First-principles data

With scalar-relativistic r²SCAN, we obtain for an isolated neutral Ni–Hg atom pair (lowest electronic state found, positive if the Hg end is positive) a dipole moment (0.35 Å apart) of -3.94 D, a dipole moment (0.4 Å apart) of -1.78 D, a dipole moment (0.45 Å apart) of 0.42 D, a dipole moment (0.5 Å apart) of 1.73 D, a dipole moment (0.6 Å apart) of 2.68 D and a dipole moment (0.7 Å apart) of 3.09 D.
With ωB97M-V without VV10//ωB97X-D3(BJ), we obtain for gaseous IrCp(chd) (name: (1,3-cyclohexadiene)(cyclopentadienyl)iridium) a dipole moment of 1.06 D.